DFT results

According to PBE+D3(BJ), WTiSe<sub>4</sub> in Pmma, #51 has an average volume per atom of 20.3 Å³ per atom.
According to LDA, As substituting for Ge (7-fold site) in Pt5NiGe3Si in Amm2 (1 in 9) (remark: doubtful: it includes the strain energy of another functional's geometry) has a substitutional energy of 0.55 eV.
At the PBEsol+U level, a (001)-oriented pseudobrookite MgTi<sub>2</sub>O<sub>5</sub> surface (10.0 Å thick film) (remark: doubtful: it includes the strain energy of another functional's geometry) shows a surface energy γ of 1.54 J/m².
At the PBEsol+D3(BJ) level, rhombohedral Hg₂Cd₆SeSTe₆ in #160 (remark: doubtful: it includes the strain energy of another functional's geometry) shows a formation energy from the elements of -0.27 eV atom⁻¹.
According to r2SCAN+D4, MgCdSe<sub>2</sub> in R3m, #160 has a theoretical widest band gap in the vicinity of the Fermi level of 1.893 eV and a theoretical HOMO-LUMO gap of 1.893 eV.
According to r²SCAN, a vanadium-on-Mo substitution in WMo<sub>2</sub>C<sub>3</sub> in P-6m2, #187 (1 out of 8) has a substitutional energy of 0.03 eV.
At the r²SCAN level, MoSi2-type TaNi<sub>2</sub> shows an electronic DOS in a window of about ±0.4 eV centered on the Fermi energy of 0.422 states/eV per atom.
At the rev-vdW-DF2 level, SbGa<sub>2</sub>AlP<sub>4</sub> in C2, #5 shows an electronic DOS in a window of about ±0.4 eV centered on the Fermi energy of 0.177 states/eV per atom.